First-principles data

amorphous SiO2 with 4.1 OH per nm², etch step (*O)3SiF + HF(g) + HF(g) → (*O)2SiF2 + *OH + HF(g) (HF breaking the Si-O back bond, with a second HF as the proton's relay), at a site where one Si atom starts bonded to F at 1.59, O at 1.60, O at 1.62, O at 1.63 Å, 1.45 nm² cell by rev-vdW-DF2//r2SCAN+rVV10 (remark: r2SCAN+rVV10 missed its lab check on barriers; a higher saddle may lie on the way; one patch of a glass that a learned potential made; one site of one small amorphous model; the reference surface relaxed to a lower form; the surface is metastable, as it has a lower form) => ΔE‡ relative to the adsorbed state 1.09 eV, TS energy relative to separated reactants -0.08 eV, backward barrier from the adsorbed product state 1.36 eV
hydrogen-terminated silicon (111) with one Si-H bond per top-layer atom, etch step (*Si)3Si(OCH3) + HCl(g) → (*Si)2SiCl(OCH3) + *SiH (HCl breaking the Si-Si back bond), 1.15 nm² surface cell by rev-vdW-DF2//r2SCAN+rVV10 (remark: r2SCAN+rVV10 missed its lab check on barriers) => intrinsic activation barrier (referenced to the adsorbed reactants) 1.68 eV, barrier height relative to the separated reactants 1.33 eV, reverse activation energy 1.45 eV
Ge(111) with one H bonded to every outermost Ge atom, etch step I(g) → I (on the site's own Ge), with none of the surface's bonds parted (the first reaction of I• near the Ge-Ge back bond of (*Ge)3GeI), 1.25 nm² surface cell by r2SCAN+rVV10 (remark: this method missed its lab check on barriers; a barrierless path may exist; a lower path may exist; another bond may react more easily; its electronic state is in doubt; semilocal DFT tends to lower or remove radicals' barriers; the saddle may be that of another motion) => ΔE‡ relative to the adsorbed state 0.41 eV
β-Si<sub>3</sub>N<sub>4</sub>(10-10) with surface group densities of 4.5 nm⁻² for NH<sub>2</sub> and 4.5 nm⁻² for NH, etch step (*N)3Si(OH) + H2O(g) + H2O(g) → (*N)2Si(OH)2 + *NH + H2O(g) (H2O breaking the Si-N back bond, with a second H2O as the proton's relay), 1.32 nm² surface cell by r2SCAN+rVV10 (remark: this method missed its lab check on barriers) => intrinsic activation barrier (referenced to the adsorbed reactants) 2.62 eV, barrier height relative to the separated reactants 1.31 eV, backward barrier from the surface-bound products 1.46 eV